Calculated properties

## RbLa2Br4Cl (No. 140)
r²SCAN results
E_form: -2.11 eV per atom

## Tl3SbO3 (No. 186)
r²SCAN+rVV10 results
E_form: -0.95 eV per atom